- As3PSi2Zn2 (C2), neutral arsenic vacancy defect (Vac_As), As-rich chemical potential, lattice site 4c, frac. coords. [0.25, 0.76, 0.26]: r²SCAN formation energy before geometry optimization 3.57 eV, variation of the total magnetic moment 1 Bohr magnetons
- ordered InAs0.5P0.5 (P-4m2), neutral arsenic vacancy defect (Vac_As), As-rich limit: r2SCAN+rVV10 formation energy before geometry optimization 3.03 eV, variation of the total magnetic moment 0.9 Bohr magnetons
- Ti8C5 (R-3m), neutral C vacancy, site 3b at 0 0 0.5, C-rich: r²SCAN formation energy before geometry optimization 2.28 eV, variation of the total magnetic moment 0.0 Bohr magnetons
- hexagonal Mn5Si3 (P63/mcm), neutral Mn vacancy, site 4d at 1/3 2/3 0, Mn-rich: r²SCAN formation energy before geometry optimization 1.74 eV, variation of the total magnetic moment -2.5 Bohr magnetons
- Nb2Se (C2/m), neutral Nb vacancy, site 4i at 0.22 0 0.12, Nb-rich: r²SCAN formation energy before geometry optimization 1.13 eV, variation of the total magnetic moment 0.0 Bohr magnetons
- CaPdSn intermetallic (Pnma), neutral tin vacancy defect (Vac_Sn), Sn-rich limit: r²SCAN formation energy before geometry optimization 2.41 eV, variation of the total magnetic moment 0.0 Bohr magnetons
- Heusler Co2SnZr (Fm-3m), neutral cobalt vacancy defect (Vac_Co), Co-rich limit: r²SCAN formation energy before geometry optimization 0.80 eV, variation of the total magnetic moment -2.2 Bohr magnetons
- scandium nickel carbide Sc3NiC4 (Immm), neutral scandium vacancy defect (Vac_Sc), 2a site (0, 0, 0), Sc-rich conditions: r²SCAN formation energy before geometry optimization 4.56 eV, variation of the total magnetic moment 0.0 Bohr magnetons
- hexagonal Fe3Ge, neutral germanium vacancy defect (Vac_Ge), Ge-rich limit: r²SCAN formation energy before geometry optimization 2.20 eV, variation of the total magnetic moment 0.7 Bohr magnetons
- BeCu2S4Si (I-42m), neutral copper vacancy defect (Vac_Cu), Cu-rich limit: r²SCAN formation energy before geometry optimization 0.61 eV
- ordered Mg0.5Zn0.5Se (Pmn21), neutral selenium vacancy defect (Vac_Se), 2a site (0, 0.38, 0.26), Se-rich conditions: r2SCAN+rVV10 formation energy before geometry optimization 4.72 eV, variation of the total magnetic moment 0.0 Bohr magnetons
- Ta4N5 (I4/m), neutral Ta vacancy, Ta-rich: r²SCAN formation energy before geometry optimization 3.69 eV, variation of the total magnetic moment 0.0 Bohr magnetons
- CuAu2F8 (P21/c), neutral F vacancy, site 4e at 0.08 0.73 0.25, F-rich: r²SCAN formation energy before geometry optimization 2.88 eV, variation of the total magnetic moment 1 Bohr magnetons
- SrZn2 intermetallic (Imma), neutral zinc vacancy defect (Vac_Zn), Zn-rich limit: r²SCAN formation energy before geometry optimization 1.06 eV
- Cu2In2Te3S (C2), neutral S vacancy, S-rich: r2SCAN+rVV10 formation energy before geometry optimization 3.60 eV, variation of the total magnetic moment 0.0 Bohr magnetons
- silver magnesium indium selenide AgMg2InSe4 (I-42m), neutral silver vacancy defect (Vac_Ag), Ag-rich limit: r2SCAN+rVV10 formation energy before geometry optimization 1.63 eV